Simulation summary

Compound & Symmetry & Case & Functional & Remark & Electron affinity [eV] & measured \\
\hline
(11-20) ordered CdS0.5Se0.5 surface & #156 & 10.5 Å film & HSE06 & - & 3.94 & - \\
BiSb3Te6 & Pm & sheet, 2 layers & PBE+D3(BJ) & - & 4.33 & - \\
Hg3O2Cl2 & P21/c & (001) surface, 6.4 Å film & PBE & doubtful: the cells may differ in a second way, such as a distortion that only some of them made, so their differences needn't come from the stated change & 4.46 & - \\
GaInSSe & #160 & two-dimensional crystal, 2 layers & rSCAN & doubtful & 4.89 & - \\
(010) ordered Sn0.5Ge0.5 surface & #11 & 4.4 Å film, hydrogen-capped & r2SCAN & - & 3.41 & - \\
(010) InCu2ScO4 surface & #12 & 8.1 Å film & HSEsol & - & 3.23 & - \\
(11-20) AlGaIn3P5 surface & #160 & 8.1 Å film & HSE03 & - & 3.79 & - \\
beta-Si3N4 & P63/m & (0001) surface, 4.4 Å film & HSE06@PBE & - & 4.15 & Si3N4 (amorphous): electron affinity 2.1 eV \\
tolbachite (CuCl2) & - & two-dimensional crystal, 3 layers & PBE0 & - & 5.21 & - \\
(11-20) PdNa2C2 surface & #164 & 4.5 Å film & PBEsol & - & 1.94 & - \\
SnPS3 & - & two-dimensional crystal & PBEsol & - & 4.31 & - \\
(001) ordered Sn0.25Ge0.75 surface & #12 & 7.2 Å film, hydrogen-capped & PBEsol & - & 3.86 & - \\